DFT results

At the GW (G0W0@r2SCAN) level, O3Sr2Zn (space group #71) (constrained to the Ca2ZnO3 lattice) shows a calculated smallest valence-to-conduction band gap at the same k-point of 5.186 eV.
At the PBEsol+SOC level, PtZn2 (space group #164) shows a min. optical phonon freq. at Γ (imag. as negative) of 82.04 cm⁻¹.